Simulation summary

orthorhombic Rb6TeSe2 (space group Immm) by DFT (PBEsol) => average bond length from Te to its 8 closest atoms 3.600 Å